First-principles data

When Ge2As2S5 [P-3m1] is calculated with r²SCAN+rVV10, the average volume per atom is 19.9 Å³ per atom.